Q: What does GGA-PBE give for Ag$_{2}$FIn$_{2}$N in #99 (at 10 GPa)?
A: The density of states within about 0.2 eV of the Fermi energy is 0.127 states/eV per atom.

Task: estimate the GGA-PBEsol result for LuO$_{6}$ScY$_{2}$ in #187.
Answer: lattice parameter along the a axis 3.599 Å, length of lattice vector c 12.38 Å, volumetric mass density 5.904 g cm⁻³ and average nearest-neighbour interatomic distance 2.130 Å

Task: estimate the PET-OMat-S (machine-learned potential) result for Cd4SSeTe2 in Pm.
Answer: lowest zone-center optical phonon frequency (negative if imaginary) 25.01 1/cm

Task: estimate the GGA-PBEsol result for hexagonal cadmium sulfide (+1% uniaxial strain along [11-20]).
Answer: strain energy per atom 0.310 meV atom⁻¹ and σ (uniaxial, tension positive) 0.489 GPa